{"formula": "titanium monoaluminide (TiAl)", "sg": "P4/mmm, #123", "case": "L10 structure, in biaxial tension in (110), equal strains in the plane, free along its normal", "xc": "DFT (r2SCAN)", "ρv² of the softest acoustic branch as q → 0 (ε_biaxial = 4%) [GPa]": 30.0}
{"formula": "scandium trialuminide (Al₃Sc)", "sg": "Pm3̄m, #221", "case": "L12 structure, in compression along [111], other stresses relaxed", "xc": "DFT (r2SCAN)", "remark": "past the first instability in r2SCAN", "smallest eigenvalue ρv² of the acoustic tensor under 14% compressive strain [GPa]": 32.7, "smallest eigenvalue ρv² of the acoustic tensor under 16% compressive strain [GPa]": 18.7, "smallest eigenvalue ρv² of the acoustic tensor under 18% compressive strain [GPa]": 5.0}
{"formula": "barium difluoride (BaF₂)", "sg": "Fm3̄m, #225", "case": "fluorite-type structure, in tension along [100], other stresses relaxed", "xc": "DFT (r2SCAN)", "minimum eigenvalue of the acoustic tensor at 10% tensile strain [GPa]": 19.8, "minimum eigenvalue of the acoustic tensor at 15% tensile strain [GPa]": 13.6}